trigonal Al₂₃O₇ (space group P3m1) by r2SCAN+rVV10 => mass density 3.07 g cm⁻³, E_hull (compound itself excluded from the hull) 96 meV/atom, cohesion energy 4.75 eV atom⁻¹, N(EF) 0.22 per eV per atom
cubic Zn₂Mn₃O₈ (space group P4₃32) by r2SCAN+U => mass density 5.13 g cm⁻³, E_hull (compound itself excluded from the hull) 16 meV/atom [measured: Zn2Mn3O8 (ordered spinel): density 5.06 g/cm³ (X-ray density)]
Nb3Al2C2 (space group P63/mmc) by DFT-r2SCAN => mass density 5.79 g cm⁻³, E_hull (compound itself excluded from the hull) 114 meV/atom, cohesion energy 6.46 eV atom⁻¹, N(EF) 0.30 per eV per atom
cubic InCl (space group Pa3̄) by r2SCAN+rVV10 => mass density 4.53 g cm⁻³, cohesion energy 2.94 eV atom⁻¹ [measured: InCl (P213): density 4180 kg/m³ (298 K), cohesive energy 2.95 eV per atom]
rhombohedral ordered Ba₀.₂Ca₀.₈O (space group R3̄m) by DFT-r2SCAN => mass density 4.15 g cm⁻³, E_hull (compound itself excluded from the hull) 62 meV/atom, cohesion energy 5.52 eV atom⁻¹
hexagonal SrBe₃O₄ (space group P6₃22) by DFT-r2SCAN => mass density 3.64 g cm⁻³, E_hull (compound itself excluded from the hull) -10 meV/atom, cohesion energy 6.04 eV atom⁻¹
rhombohedral Ti₃Cd₂C₂ (space group R3̄m) by SCAN => mass density 6.54 g cm⁻³, N(EF) 0.32 per eV per atom
tetragonal PdCr₂O₆ (space group P4₂/mnm) by DFT-r2SCAN => mass density 5.79 g cm⁻³, cohesion energy 4.72 eV atom⁻¹, N(EF) 0.042 per eV per atom
rhombohedral Pd₃Sn₂S₂ (space group R3̄m) by DFT-r2SCAN => mass density 7.54 g cm⁻³, E_hull (compound itself excluded from the hull) 88 meV/atom, N(EF) 0.37 per eV per atom
ZnB4N4 (space group P31m), no spin by DFT-r2SCAN => mass density 2.45 g cm⁻³, cohesion energy 6.15 eV atom⁻¹
rhombohedral Mn₃C₂ (space group R3̄c) by DFT-r2SCAN => mass density 6.57 g cm⁻³, E_hull (compound itself excluded from the hull) 61 meV/atom, cohesion energy 4.99 eV atom⁻¹, N(EF) 0.24 per eV per atom
BaHgSe2 (space group Pca21) by r2SCAN+rVV10 => mass density 6.66 g cm⁻³, E_hull (compound itself excluded from the hull) 29 meV/atom, cohesion energy 3.43 eV atom⁻¹